Calculated properties

Task: estimate the r2SCAN meta-GGA result for substitutional Ti on the Co site in C15 NbCo2 (No. 227) (1 in 16).
Answer: substitutional energy -0.58 eV